Relaxed structures from a DFT study of an O vacancy near the interface of SiO2 on the polar faces of 4H-SiC (model 3)

They can include metastable forms and reference structures, such as a clean host or a free molecule. Learned potentials proposed many of the starting structures, and made any amorphous part.

A periodic cell (C91H8O61Si119, charge +1, net moment 1 μB), relaxed in r2SCAN:
279
Lattice="11.0972 0 0 -0.4268 11.089 0 -0.2774 0.1456 26.3739" pbc="T T T"
C 4.114 4.514 0.601
C 3.273 7.5 0.569
C 0.019 0.076 0.699
C 8.008 0.814 0.669
C 5.016 1.547 0.683
C 1.953 2.198 0.726
C 10.12 3.03 0.714
C 7.119 3.78 0.681
C 1.15 5.234 0.729
C 6.306 6.726 0.744
C 5.501 9.662 0.652
C 9.291 5.984 0.769
C 0.324 8.185 0.763
C 8.505 8.996 0.783
C 2.391 10.437 0.769
Si 3.71 2.776 1.229
Si 4.176 10.902 1.246
Si 9.75 1.282 1.255
Si 6.721 2.048 1.309
Si 0.71 3.52 1.329
Si 8.835 4.262 1.308
Si 5.839 5.002 1.299
Si 2.86 5.758 1.256
Si 8.021 7.222 1.323
Si 5.008 7.96 1.282
Si 2.017 8.672 1.339
Si 7.164 10.201 1.343
Si -0.115 6.471 1.35
Si 10.216 9.464 1.374
Si 1.595 0.554 1.585
C 9.726 1.286 3.183
C 6.72 2.032 3.194
C 3.717 2.772 3.155
C 0.745 3.508 3.216
C 8.852 4.248 3.203
C 5.854 4.993 3.188
C 2.881 5.743 3.167
C -0.099 6.47 3.234
C 8.015 7.226 3.212
C 5.007 7.952 3.182
C 2.037 8.682 3.23
C 7.164 10.17 3.22
C 4.16 10.898 3.17
C 10.175 9.438 3.257
C 1.609 0.552 3.378
Si 6.295 0.305 3.831
Si 8.434 2.519 3.827
Si 5.432 3.268 3.815
Si 2.456 4.014 3.821
Si 7.573 5.487 3.829
Si 4.581 6.229 3.824
Si 6.72 8.441 3.835
Si 3.74 9.18 3.842
Si 3.339 1.056 3.866
Si 0.305 1.801 3.893
Si 10.56 4.749 3.851
Si 1.608 6.958 3.856
Si 9.722 7.708 3.863
Si 0.763 9.896 3.927
Si 8.874 10.661 3.857
C 6.302 0.295 5.728
C 8.44 2.515 5.726
C 5.444 3.26 5.714
C 2.465 4.005 5.725
C 10.576 4.744 5.745
C 7.581 5.48 5.726
C 4.59 6.221 5.722
C 6.725 8.431 5.732
C 3.742 9.177 5.742
C 3.331 1.047 5.757
C 0.324 1.79 5.774
C 1.615 6.958 5.75
C 9.723 7.7 5.756
C 0.764 9.905 5.803
C 8.871 10.65 5.752
Si 6.727 2.022 6.345
Si 5.87 4.987 6.347
Si 1.616 0.554 6.4
Si 9.717 1.286 6.378
Si 3.745 2.774 6.365
Si 0.763 3.516 6.381
Si 8.868 4.245 6.353
Si 2.892 5.725 6.371
Si -0.09 6.469 6.383
Si 8.013 7.204 6.364
Si 5.018 7.939 6.367
Si 2.046 8.673 6.404
Si 10.148 9.418 6.407
Si 7.16 10.15 6.365
Si 4.175 10.895 6.377
C 6.728 2.015 8.228
C 3.741 2.769 8.248
C 8.879 4.246 8.235
C 5.871 4.983 8.233
C 8.022 7.201 8.249
C 1.614 0.551 8.295
C 9.724 1.277 8.255
C 0.769 3.511 8.271
C 2.89 5.723 8.263
C -0.082 6.474 8.274
C 5.018 7.932 8.257
C 2.044 8.674 8.295
C 10.153 9.418 8.299
C 7.164 10.138 8.255
C 4.171 10.889 8.261
Si 7.165 3.748 8.838
Si 10.999 0.053 8.934
Si 8.017 0.777 8.867
Si 5.013 1.531 8.876
Si 2.05 2.278 8.922
Si 10.156 2.999 8.878
Si 4.162 4.485 8.891
Si 1.19 5.236 8.916
Si 9.31 5.976 8.884
Si 6.317 6.709 8.872
Si 3.316 7.435 8.926
Si 0.34 8.193 8.949
Si 8.453 8.913 8.924
Si 5.454 9.653 8.89
Si 2.469 10.398 8.923
C 8.013 0.761 10.739
C 7.173 3.745 10.702
C 6.329 6.708 10.749
C 5.005 1.527 10.762
C 2.056 2.281 10.83
C 10.159 2.985 10.757
C 4.157 4.482 10.784
C 1.188 5.235 10.816
C 9.33 5.977 10.769
C 3.31 7.426 10.837
C 8.466 8.9 10.839
C 5.454 9.642 10.777
C 2.469 10.399 10.819
C -0.529 11.147 10.844
C 0.348 8.204 10.87
Si 6.731 2.014 11.298
Si 8.89 4.241 11.319
Si 5.885 4.979 11.316
Si 9.676 1.286 11.438
Si 0.75 3.51 11.422
Si 8.034 7.153 11.445
Si 5.034 7.91 11.405
Si 7.164 10.132 11.405
Si 4.186 10.884 11.411
Si 1.618 0.553 11.45
Si 3.771 2.773 11.479
Si 2.884 5.695 11.487
Si -0.074 6.473 11.476
Si 2.062 8.69 11.507
Si 10.16 9.432 11.527
C 6.732 1.987 13.108
C 8.923 4.246 13.139
C 5.876 4.976 13.13
C 1.623 0.58 13.331
C 0.724 3.509 13.3
C 5.045 7.867 13.279
C 7.156 10.102 13.281
C 4.213 10.874 13.299
C 9.628 1.29 13.362
C 2.883 5.665 13.445
C -0.044 6.48 13.396
C 8.047 7.101 13.368
C 2.099 8.712 13.444
C 3.808 2.772 13.459
C 10.171 9.453 13.488
Si 6.346 0.329 13.812
Si 3.377 1.015 13.936
Si 0.255 1.786 13.854
Si 8.299 2.649 13.874
Si 5.665 3.294 13.906
Si 10.529 4.752 13.901
Si 7.553 5.259 13.894
Si 4.651 6.122 13.885
Si 6.758 8.341 13.86
Si 9.732 7.676 14.03
Si 3.874 9.148 13.989
Si 8.794 10.652 14.022
Si 2.402 3.904 14.058
Si 1.672 6.985 14.057
Si 0.823 9.985 14.082
C 7.183 3.724 15.121
O 6.497 0.564 15.429
O 0.107 1.849 15.465
O 10.226 4.813 15.529
O 4.88 5.888 15.492
H 9.715 7.644 15.512
O 6.728 8.222 15.482
O 3.44 0.83 15.557
O 4.251 9.114 15.619
O 2.062 3.621 15.688
O 1.815 7.166 15.694
O 1.029 10.231 15.725
O 8.483 10.662 15.657
H 7.191 3.716 16.207
Si 1.027 2.627 16.537
Si 5.574 8.701 16.517
Si 7.143 11.078 16.504
Si 2.416 0.149 16.611
Si 10.531 4.859 17.118
Si 4.758 5.975 17.098
Si 1.907 6.709 17.249
O 6.316 9.913 17.297
O 1.72 1.428 17.352
O 0.008 3.4 17.526
O 0.622 5.833 17.51
O 3.218 5.816 17.511
O 5.253 7.471 17.517
O 7.976 1.116 17.574
O 5.567 4.777 17.812
O 2.737 10.503 17.824
O 9.34 5.462 18.036
O 1.868 7.807 18.437
Si 7.672 1.559 19.084
O 7.136 3.096 19.107
Si 5.804 4.021 19.23
O 10.537 7.584 19.437
Si 2.582 10.506 19.437
Si 9.626 6.226 19.465
O 4.539 3.099 19.656
Si 0.931 8.175 19.722
O 6.529 0.622 19.765
O 1.157 9.792 19.834
O 3.834 9.604 19.947
O 9.035 1.365 19.967
O 8.18 6.681 20.001
O 3.046 0.917 20.067
O 6.023 5.172 20.342
O 10.357 5.105 20.398
O 5.862 7.839 20.473
Si 3.852 2.138 20.777
Si 6.771 6.538 20.767
Si 4.78 8.897 21.05
O 1.368 7.593 21.181
Si 6.252 0.544 21.372
Si 9.085 1.499 21.593
O 4.979 1.464 21.729
O 2.921 3.03 21.75
O 5.583 10.093 21.809
O 9.529 3.016 21.893
Si 10.34 4.406 21.855
O 7.548 1.196 22.093
O 2.82 5.67 22.093
O 3.829 8.086 22.06
Si 2.481 7.242 22.3
O 7.087 6.407 22.353
O 0.702 4.147 22.465
Si 2.303 4.234 22.624
O 9.562 5.412 22.828
O 8.78 9.73 23.208
Si 9.861 0.136 23.336
Si 8.221 6.026 23.424
O 2.027 7.573 23.862
O 0.28 0.159 23.975
O 2.692 4.185 24.215
O 8.726 7.345 24.192
Si 8.111 8.804 24.363
O 9.031 0.826 24.55
O 6.501 8.69 24.495
O 5.242 4.064 24.621
O 7.647 5.069 24.571
O 7.223 2.505 24.653
O 3.98 9.108 24.669
O 5.923 11.17 24.67
O 4.104 6.395 24.754
Si 3.192 7.724 25.031
Si 3.906 4.814 25.102
Si 7.572 1.041 25.192
Si 6.737 3.915 25.205
Si 5.397 9.705 25.163
Si 0.777 0.455 25.488
O 1.369 2.013 25.697
O 1.712 10.608 25.73
O 8.595 9.428 25.77
H 4.751 1.69 25.958
H 9.878 3.203 25.989
H 0.822 5.37 26.003
H 6.052 6.865 26.022
H 0.041 8.335 26.039
H 9.048 6.146 26.053

A periodic cell (C91H8O61Si119), relaxed in r2SCAN:
279
Lattice="11.0972 0 0 -0.4268 11.089 0 -0.2774 0.1456 26.3739" pbc="T T T"
C 4.107 4.521 0.598
C 3.265 7.506 0.567
C 5.494 9.671 0.649
C 0.014 0.088 0.696
C 8.002 0.825 0.667
C 5.01 1.556 0.682
C 1.942 2.219 0.734
C 10.112 3.043 0.711
C 7.113 3.79 0.678
C 1.14 5.248 0.728
C 6.3 6.735 0.742
C 9.284 5.996 0.768
C 0.317 8.197 0.763
C 8.499 9.008 0.786
C 2.383 10.439 0.774
Si 9.751 1.293 1.25
Si 3.698 2.779 1.224
Si 4.165 10.909 1.241
Si 6.714 2.056 1.307
Si 0.71 3.527 1.322
Si 8.832 4.271 1.306
Si 5.833 5.011 1.297
Si 2.852 5.765 1.251
Si -0.119 6.483 1.347
Si 8.017 7.232 1.321
Si 5.001 7.968 1.279
Si 2.013 8.685 1.333
Si 7.16 10.21 1.341
Si 10.216 9.477 1.37
Si 1.602 0.568 1.574
C 9.719 1.298 3.179
C 6.713 2.044 3.191
C 3.711 2.783 3.152
C 0.735 3.521 3.215
C 8.844 4.26 3.2
C 5.847 5.003 3.185
C 2.874 5.753 3.163
C -0.108 6.482 3.232
C 8.007 7.238 3.21
C 5 7.963 3.179
C 2.03 8.69 3.228
C 7.156 10.181 3.217
C 4.153 10.907 3.166
C 10.168 9.45 3.255
C 1.602 0.563 3.372
Si 6.288 0.315 3.826
Si 8.43 2.529 3.821
Si 5.425 3.277 3.81
Si 2.448 4.022 3.814
Si 10.555 4.758 3.846
Si 7.567 5.497 3.823
Si 4.573 6.238 3.818
Si 1.601 6.968 3.85
Si 6.714 8.452 3.83
Si 3.732 9.189 3.837
Si 3.33 1.066 3.861
Si 0.302 1.812 3.884
Si 9.717 7.719 3.858
Si 0.758 9.908 3.918
Si 8.87 10.673 3.851
C 6.294 0.307 5.724
C 8.432 2.527 5.722
C 5.437 3.271 5.71
C 2.457 4.016 5.72
C 10.568 4.755 5.742
C 7.573 5.491 5.722
C 4.582 6.233 5.717
C 1.607 6.968 5.747
C 6.717 8.442 5.727
C 3.734 9.188 5.738
C 8.864 10.662 5.747
C 3.323 1.058 5.752
C 0.317 1.801 5.768
C 9.715 7.712 5.753
C 0.757 9.916 5.797
Si 6.719 2.035 6.338
Si 8.86 4.258 6.347
Si 5.862 4.999 6.34
Si 1.607 0.566 6.391
Si 9.71 1.298 6.371
Si 3.737 2.787 6.357
Si 0.754 3.528 6.373
Si 2.883 5.737 6.364
Si -0.099 6.481 6.376
Si 8.004 7.215 6.356
Si 5.01 7.951 6.359
Si 2.037 8.685 6.396
Si 10.14 9.43 6.397
Si 7.152 10.162 6.358
Si 4.167 10.907 6.37
C 9.717 1.289 8.249
C 6.721 2.027 8.224
C 3.734 2.78 8.243
C 8.872 4.257 8.23
C 5.864 4.994 8.228
C 8.014 7.213 8.243
C 7.157 10.15 8.249
C 1.607 0.562 8.289
C 0.762 3.522 8.265
C 2.883 5.734 8.258
C -0.089 6.485 8.269
C 5.011 7.943 8.252
C 2.036 8.685 8.289
C 10.146 9.429 8.292
C 4.164 10.9 8.256
Si 7.157 3.76 8.83
Si 10.991 0.066 8.924
Si 8.009 0.79 8.857
Si 5.005 1.544 8.868
Si 2.042 2.291 8.912
Si 10.148 3.011 8.869
Si 4.154 4.497 8.881
Si 1.182 5.247 8.906
Si 9.301 5.988 8.874
Si 6.309 6.721 8.863
Si 3.308 7.447 8.916
Si 0.331 8.205 8.939
Si 8.444 8.925 8.914
Si 5.446 9.666 8.881
Si 2.461 10.41 8.913
C 8.006 0.773 10.733
C 7.166 3.757 10.696
C 6.322 6.719 10.743
C -0.109 0.07 10.838
C 4.999 1.538 10.756
C 2.049 2.292 10.823
C 10.152 2.997 10.75
C 4.15 4.493 10.778
C 1.181 5.246 10.809
C 9.323 5.988 10.762
C 3.303 7.437 10.83
C 8.459 8.911 10.832
C 5.448 9.653 10.771
C 2.462 10.41 10.813
C 0.341 8.215 10.864
Si 6.726 2.024 11.288
Si 8.885 4.251 11.309
Si 5.88 4.988 11.305
Si 1.612 0.563 11.439
Si 9.671 1.296 11.426
Si 0.744 3.519 11.41
Si 8.029 7.163 11.433
Si 5.028 7.921 11.394
Si 7.159 10.143 11.394
Si 4.18 10.895 11.4
Si 3.765 2.783 11.467
Si 2.877 5.705 11.474
Si -0.08 6.483 11.463
Si 2.056 8.7 11.495
Si 10.154 9.443 11.514
C 6.725 1.999 13.1
C 8.915 4.259 13.132
C 5.868 4.988 13.122
C 1.616 0.591 13.323
C 0.717 3.521 13.293
C 5.038 7.88 13.272
C 7.149 10.115 13.274
C 4.206 10.886 13.291
C 9.621 1.302 13.354
C 2.876 5.678 13.438
C -0.051 6.491 13.387
C 8.039 7.114 13.36
C 2.091 8.723 13.437
C 3.801 2.784 13.451
C 10.163 9.465 13.48
Si 6.339 0.341 13.801
Si 0.248 1.797 13.842
Si 6.752 8.353 13.848
Si 3.371 1.026 13.924
Si 8.294 2.659 13.862
Si 5.659 3.305 13.894
Si 10.523 4.763 13.888
Si 7.547 5.27 13.881
Si 4.645 6.134 13.872
Si 2.396 3.915 14.045
Si 1.664 6.995 14.045
Si 9.725 7.687 14.018
Si 3.867 9.16 13.977
Si 8.788 10.664 14.01
Si 0.815 9.995 14.07
C 7.177 3.734 15.112
O 6.488 0.574 15.421
O 3.433 0.842 15.549
O 0.102 1.858 15.456
O 10.225 4.825 15.521
O 4.871 5.902 15.483
H 9.709 7.654 15.501
O 6.722 8.235 15.473
O 4.242 9.125 15.612
O 8.477 10.675 15.649
O 2.056 3.633 15.681
O 1.806 7.173 15.686
O 1.021 10.241 15.717
H 7.185 3.726 16.197
Si 1.022 2.638 16.524
Si 5.567 8.713 16.504
Si 7.136 11.089 16.492
Si 2.408 0.161 16.598
Si 10.528 4.868 17.107
Si 4.752 5.989 17.086
Si 1.901 6.719 17.239
O 1.714 1.439 17.344
O 6.31 9.924 17.289
O 0.004 3.409 17.518
O 0.618 5.841 17.51
O 3.214 5.83 17.508
O 5.249 7.483 17.509
O 7.969 1.124 17.569
O 5.56 4.79 17.804
O 2.729 10.515 17.814
O 9.336 5.471 18.027
O 1.862 7.817 18.429
Si 7.667 1.569 19.078
O 7.131 3.107 19.099
Si 5.797 4.033 19.22
O 10.533 7.592 19.434
Si 2.578 10.516 19.426
Si 9.624 6.231 19.458
O 4.534 3.109 19.647
Si 0.928 8.183 19.717
O 6.52 0.635 19.759
O 1.154 9.8 19.828
O 3.832 9.614 19.936
O 9.027 1.374 19.963
O 8.178 6.682 19.999
O 3.041 0.926 20.059
O 6.015 5.183 20.333
O 10.359 5.107 20.385
O 5.863 7.85 20.466
Si 3.845 2.149 20.77
Si 6.767 6.545 20.764
Si 4.777 8.907 21.041
O 1.366 7.603 21.175
Si 6.246 0.557 21.367
Si 9.082 1.506 21.592
O 4.971 1.476 21.722
O 2.912 3.044 21.736
Si 10.337 4.416 21.848
O 5.578 10.105 21.798
O 9.526 3.026 21.885
O 3.825 8.094 22.047
O 7.54 1.212 22.084
O 2.813 5.681 22.085
O 7.077 6.41 22.349
Si 2.477 7.253 22.299
O 0.698 4.161 22.461
Si 2.299 4.245 22.622
O 9.555 5.431 22.806
O 8.772 9.742 23.205
Si 9.856 0.147 23.342
Si 8.215 6.033 23.421
O 2.021 7.588 23.855
O 0.273 0.174 23.971
O 2.694 4.191 24.207
O 8.717 7.356 24.18
Si 8.102 8.815 24.362
O 9.017 0.844 24.54
O 6.491 8.697 24.484
O 7.2 2.509 24.649
O 5.243 4.091 24.613
O 7.656 5.064 24.56
O 4.088 6.406 24.745
O 3.976 9.113 24.661
O 5.918 11.174 24.663
Si 3.181 7.736 25.036
Si 3.902 4.826 25.105
Si 7.561 1.049 25.196
Si 6.732 3.923 25.207
Si 5.391 9.711 25.165
Si 0.783 0.471 25.488
O 1.348 2.03 25.683
O 1.694 10.595 25.719
O 8.582 9.439 25.766
H 4.743 1.699 25.957
H 9.871 3.215 25.987
H 0.812 5.384 26.002
H 6.045 6.874 26.02
H 0.036 8.347 26.039
H 9.044 6.156 26.053

A periodic cell (C91H8O61Si119, charge +2), relaxed in HSE06:
279
Lattice="11.0972 0 0 -0.4268 11.089 0 -0.2774 0.1456 26.3739" pbc="T T T"
C 4.122 4.513 0.622
C 3.254 7.496 0.605
C 0.015 0.075 0.73
C 7.985 0.818 0.702
C 5.012 1.541 0.717
C 1.948 2.203 0.748
C 10.118 3.03 0.731
C 7.13 3.778 0.692
C 1.149 5.231 0.748
C 5.481 9.652 0.699
C 9.297 5.982 0.782
C 6.303 6.728 0.762
C 0.332 8.186 0.791
C 8.535 9.039 0.764
C 2.402 10.427 0.845
Si 9.747 1.297 1.296
Si 3.704 2.771 1.257
Si 8.845 4.259 1.34
Si 5.843 4.999 1.328
Si 2.855 5.75 1.288
Si 8.027 7.213 1.323
Si 4.991 7.943 1.326
Si 4.169 10.904 1.316
Si 6.705 2.058 1.355
Si 0.715 3.514 1.35
Si -0.105 6.465 1.381
Si 2.024 8.671 1.397
Si 10.252 9.464 1.419
Si 7.149 10.207 1.363
Si 1.621 0.567 1.635
C 9.718 1.288 3.199
C 6.715 2.036 3.218
C 3.712 2.773 3.171
C 0.739 3.508 3.231
C 8.849 4.25 3.218
C 5.853 4.991 3.202
C 2.877 5.739 3.185
C 8.015 7.238 3.204
C 4.999 7.948 3.205
C 7.164 10.165 3.223
C 4.159 10.898 3.209
C -0.102 6.47 3.251
C 2.031 8.678 3.267
C 10.165 9.437 3.272
C 1.602 0.555 3.413
Si 5.425 3.269 3.839
Si 2.45 4.011 3.842
Si 7.571 5.488 3.838
Si 4.575 6.223 3.846
Si 6.716 8.438 3.85
Si 6.294 0.306 3.856
Si 3.337 1.061 3.9
Si 0.301 1.807 3.917
Si 8.43 2.524 3.85
Si 10.56 4.746 3.87
Si 1.605 6.952 3.883
Si 9.721 7.703 3.881
Si 3.736 9.177 3.877
Si 8.871 10.664 3.877
Si 0.761 9.895 3.954
C 6.3 0.296 5.737
C 8.434 2.518 5.735
C 5.437 3.262 5.724
C 2.458 4.005 5.734
C 7.576 5.485 5.725
C 4.583 6.221 5.73
C 6.719 8.432 5.733
C 3.325 1.05 5.773
C 0.316 1.793 5.785
C 10.57 4.745 5.752
C 1.608 6.956 5.763
C 9.716 7.702 5.761
C 3.736 9.178 5.758
C 0.755 9.906 5.815
C 8.865 10.652 5.757
Si 1.607 0.558 6.411
Si 9.709 1.289 6.387
Si 6.721 2.026 6.354
Si 3.737 2.779 6.377
Si 0.755 3.519 6.391
Si 8.862 4.25 6.359
Si 5.863 4.99 6.353
Si 2.884 5.725 6.382
Si -0.098 6.47 6.391
Si 8.006 7.206 6.369
Si 5.012 7.94 6.375
Si 2.038 8.673 6.415
Si 10.139 9.419 6.415
Si 7.154 10.151 6.373
Si 4.169 10.898 6.388
C 6.72 2.018 8.228
C 3.733 2.772 8.25
C 8.871 4.249 8.232
C 5.863 4.986 8.231
C 8.014 7.204 8.244
C 1.605 0.554 8.296
C 9.716 1.279 8.254
C 0.762 3.513 8.271
C 2.883 5.725 8.264
C -0.09 6.476 8.273
C 5.01 7.934 8.255
C 2.036 8.676 8.295
C 10.145 9.42 8.297
C 7.157 10.139 8.252
C 4.163 10.892 8.261
Si 7.156 3.752 8.831
Si 10.99 0.057 8.93
Si 8.009 0.781 8.859
Si 5.003 1.536 8.872
Si 2.041 2.282 8.921
Si 10.147 3.003 8.872
Si 4.153 4.489 8.887
Si 1.18 5.239 8.912
Si 9.3 5.979 8.877
Si 6.309 6.712 8.865
Si 3.307 7.438 8.922
Si 0.331 8.195 8.944
Si 8.444 8.914 8.918
Si 5.445 9.657 8.882
Si 2.459 10.402 8.918
C 8.005 0.765 10.726
C 10.151 2.988 10.746
C 7.163 3.751 10.69
C 6.32 6.712 10.737
C -0.111 0.062 10.835
C 4.995 1.531 10.751
C 2.048 2.285 10.824
C 4.146 4.485 10.775
C 1.177 5.238 10.805
C 9.32 5.98 10.756
C 3.3 7.43 10.826
C 8.459 8.9 10.824
C 5.444 9.647 10.762
C 2.458 10.402 10.808
C 0.341 8.206 10.857
Si 6.724 2.017 11.272
Si 8.883 4.243 11.298
Si 5.876 4.982 11.294
Si 1.61 0.556 11.435
Si 9.669 1.289 11.419
Si 0.741 3.512 11.404
Si 8.026 7.154 11.426
Si 5.025 7.915 11.381
Si 7.157 10.133 11.374
Si 4.175 10.888 11.387
Si 3.764 2.775 11.465
Si 2.873 5.698 11.468
Si -0.085 6.475 11.454
Si 2.053 8.693 11.488
Si 10.155 9.432 11.503
C 6.72 1.994 13.081
C 8.913 4.251 13.118
C 5.86 4.985 13.108
C 7.147 10.103 13.247
C 1.614 0.586 13.318
C 9.615 1.297 13.345
C 0.714 3.514 13.284
C 8.033 7.102 13.349
C 5.032 7.878 13.254
C 4.198 10.879 13.273
C 3.801 2.778 13.446
C 2.867 5.673 13.425
C -0.058 6.484 13.37
C 2.087 8.718 13.425
C 10.166 9.453 13.457
Si 6.336 0.329 13.755
Si 0.245 1.791 13.83
Si 8.287 2.652 13.841
Si 4.635 6.135 13.842
Si 6.747 8.345 13.823
Si 3.368 1.019 13.916
Si 5.654 3.299 13.872
Si 10.519 4.757 13.868
Si 7.541 5.262 13.859
Si 2.394 3.909 14.028
Si 1.651 6.991 14.021
Si 9.72 7.68 13.997
Si 3.862 9.156 13.954
Si 8.793 10.648 13.965
Si 0.813 9.989 14.057
C 7.169 3.729 15.085
O 6.484 0.543 15.377
O 0.103 1.854 15.445
O 3.43 0.828 15.543
O 10.222 4.826 15.506
O 4.851 5.932 15.458
H 9.704 7.653 15.48
O 6.715 8.244 15.451
O 4.234 9.128 15.591
O 8.493 10.622 15.605
O 2.057 3.63 15.665
O 1.758 7.175 15.667
O 1.017 10.235 15.709
H 7.175 3.732 16.169
Si 7.145 11.038 16.4
Si 1.029 2.635 16.5
Si 5.559 8.722 16.47
Si 2.396 0.156 16.586
Si 4.703 6.039 17.043
Si 10.529 4.86 17.08
Si 1.857 6.738 17.212
O 1.712 1.439 17.334
O 6.318 9.927 17.262
O 8.002 1.129 17.427
O 0.018 3.413 17.502
O 0.581 5.863 17.522
O 3.177 5.868 17.487
O 5.228 7.511 17.494
O 5.493 4.837 17.776
O 2.698 10.52 17.832
O 9.33 5.433 18.028
O 1.824 7.829 18.415
Si 7.611 1.623 18.86
O 6.995 3.095 18.971
Si 5.689 4.051 19.152
Si 9.635 6.196 19.438
Si 2.594 10.476 19.435
O 10.532 7.556 19.493
O 4.454 3.105 19.589
O 6.693 0.572 19.682
Si 0.939 8.146 19.734
O 9.023 1.745 19.756
O 3.888 9.594 19.91
O 1.195 9.756 19.901
O 8.191 6.606 20.024
O 3.09 0.867 20.13
O 6.007 5.11 20.328
O 10.365 5.033 20.358
O 5.877 7.766 20.546
Si 3.894 2.124 20.754
Si 6.78 6.452 20.773
Si 4.796 8.87 21.027
O 1.401 7.513 21.169
Si 6.338 0.492 21.258
Si 8.846 1.951 21.292
O 5.152 1.507 21.6
O 5.665 10.075 21.734
O 3.045 3.005 21.802
Si 10.498 4.479 21.848
O 7.711 1.133 21.998
O 9.702 3.01 22.018
O 2.937 5.687 22.125
O 3.817 8.153 22.073
Si 2.508 7.245 22.315
O 0.839 4.17 22.42
O 7.131 6.233 22.354
Si 2.442 4.242 22.642
O 9.695 5.475 22.795
O 8.628 9.627 23.303
Si 8.275 5.859 23.412
O 1.996 7.575 23.855
O 2.775 4.167 24.23
O -0.272 10.942 24.245
O 8.591 7.186 24.273
Si 7.89 8.585 24.321
Si 9.278 10.6 24.436
O 7.882 4.756 24.482
O 8.903 0.859 24.561
O 5.333 4.289 24.608
O 6.338 8.556 24.584
O 6.956 2.406 24.652
O 3.88 9.138 24.705
O 5.919 11.054 24.676
O 4.049 6.444 24.784
Si 3.935 4.866 25.145
Si 3.116 7.741 25.076
Si 6.75 3.883 25.228
Si 5.291 9.669 25.243
Si 7.433 1.027 25.265
Si 0.866 0.437 25.607
O 8.579 9.438 25.624
O 1.365 2.003 25.701
O 1.76 10.58 25.797
H 4.735 1.673 25.993
H 9.876 3.204 26.009
H 0.822 5.369 26.024
H 6.005 6.851 26.044
H 9.076 6.11 26.07
H 0.078 8.329 26.068
